Q: What does r²SCAN give for Ru$_2$NbAl (space group P4/mmm)?
A: The Ru–Al nearest-neighbor distance is 2.65 Å and the Ru–Nb nearest-neighbor distance is 2.68 Å.

Q: What does r²SCAN give for La4PtSn3 (space group Pmm2)?
A: The Pt–Sn nearest-neighbor distance is 2.99 Å, the La–Pt nearest-neighbor distance is 3.02 Å, the Sn–Sn nearest-neighbor distance is 3.03 Å and the La–Sn nearest-neighbor distance is 3.27 Å.

Task: estimate the r2SCAN+rVV10 result for C$_{15}$H$_{21}$NO$_3$ (space group P2$_1$).
Answer: C–H nearest-neighbor distance 1.08 Å, C–O nearest-neighbor distance 1.37 Å, C–C nearest-neighbor distance 1.39 Å and C–N nearest-neighbor distance 1.46 Å

Task: estimate the r²SCAN result for Cu$_3$Al (space group Pmmn).
Answer: Cu–Cu nearest-neighbor distance 2.56 Å and Cu–Al nearest-neighbor distance 2.57 Å

Task: estimate the r²SCAN result for ZrGa$_6$Al (space group Cmmm).
Answer: Ga–Ga nearest-neighbor distance 2.50 Å, Ga–Al nearest-neighbor distance 2.79 Å and Zr–Ga nearest-neighbor distance 2.80 Å

Q: What does r²SCAN give for Na$_2$PbNpS$_4$ (space group P2/m)?
A: The Np–S nearest-neighbor distance is 2.66 Å, the Na–S nearest-neighbor distance is 2.87 Å and the Pb–S nearest-neighbor distance is 2.93 Å.

Q: What does r²SCAN give for Sc$_4$Sb$_2$AsS (space group P2/m)?
A: The Sc–S nearest-neighbor distance is 2.72 Å, the Sc–As nearest-neighbor distance is 2.73 Å and the Sc–Sb nearest-neighbor distance is 2.89 Å.

Task: estimate the r²SCAN result for CaLaAgAl (space group F$\bar{4}$3m).
Answer: Ca–Ag nearest-neighbor distance 3.27 Å, Ca–Al nearest-neighbor distance 3.27 Å and La–Ag nearest-neighbor distance 3.27 Å